Computed values

| compound | space group | theory | result |
|---|---|---|---|
| TlPu2F8 | C2/m | HSE | calculated E_gap 0.26 eV |
| Na₂CaZn₂Se₄ | C2/m | r²SCAN+rVV10 shifted to the HSE06 gap | refractive index (589 nm, nearly ⊥ ab plane) 2.35; b-axis refractive index at 589 nm 2.40; RI at 589 nm (vibration direction 9° from a) 2.41 |
| Y₃Mg₂TiS₈ | R3̄m | r²SCAN | Ti magnetic moment 0.81 μ_B |
| BaFe₂OS₂ | Pmmn | r²SCAN | hole effective mass along [001] 5.6 m0; hole effective mass along the a axis 13 m0; effective mass of holes in the b direction 25 m0 |
| CeNi5 | P6/mmm | r²SCAN | bandwidth of hyperbolic dispersion 0.00 eV; average interband ε₂ between 800 and 2500 nm 59 |
| TbRuGa₃ | Pm3̄m | r²SCAN | bulk elastic modulus 122 GPa |
| RbV4Cl11 | Pmma | r²SCAN+U+rVV10 | calculated band gap in the semiconducting spin channel 4.16 eV |
| Bi₄SeS₅ | C2/m | r²SCAN+rVV10 | C11 83.5 GPa; C12 17.8 GPa; C13 17.8 GPa; C22 93.7 GPa; C23 32.2 GPa; C33 45.8 GPa |
| LaScCu₂ | P4/mmm | r²SCAN | reflectivity (450 nm) 51 %; reflectivity (550 nm) 49 %; reflectivity (633 nm) 51 %; reflectivity (650 nm) 51 % |
| Rb₈Ni₃O₈ | C2/m | HSE | largest sphere-integrated Ni moment magnitude 1.80 μ_B; largest sphere-integrated O moment magnitude 0.39 μ_B |
| CoIrO₄ | Cmmm | r²SCAN+U | DOS at EF with SOC 0.27 per eV per atom |
| KCeI₄ | C2/m | r²SCAN+rVV10 | minimum Ce–I interatomic distance 3.09 angstrom; minimum K–I interatomic distance 3.47 angstrom |